A Mg–vacancy defect pair (Mg_Ga–V_Ga) in gallium(III) nitride (GaN) (charge -1, spin 3/2, about C1 symmetry, nucleus: Ga with 4 N at 1.89 to 1.96 Å, 1.89 Å from the atom with the most spin) was studied in DD-PBE0 on HSE06 geometries (remark: the isotropic part lacks core polarization), where its A_iso(⁶⁹Ga) equals -35.0 MHz and its ⁶⁹Ga anisotropic hyperfine parameter b (A∥ = a + 2b) equals 0.71 MHz.
Within HSE06, a Ga monovacancy (V_Ga) in β-gallium(III) oxide (charge -2, spin 1/2, on the Ga site with 4 O at a mean 1.84 Å, about Cs symmetry, nucleus: Ga with 6 O at 1.91 to 2.11 Å, 1.98 Å from the atom with the most spin, mean of 2 alike) (remark: the state is in doubt; the isotropic part lacks core polarization) is found to have an A_iso(⁶⁹Ga) of -83.9 MHz and a ⁶⁹Ga anisotropic hyperfine parameter b (A∥ = a + 2b) of -0.69 MHz.
An In monovacancy (V_In) in IGZO (InGaZnO4) (space group P2/m, No. 10) (Ga and Zn ordered in rows, charge -2, spin 1/2, on the In site with 6 O at a mean 2.19 Å, about Cs symmetry, nucleus: Ga with 5 O at 1.87 to 2.17 Å, 4.8 Å from the atom with the most spin, mean of 2 alike) was studied in DD-PBE0 on HSE06 geometries (remark: the isotropic part lacks core polarization), where its A_iso(⁶⁹Ga) equals -2.89 MHz and its ⁶⁹Ga anisotropic hyperfine parameter b (A∥ = a + 2b) equals 0.21 MHz.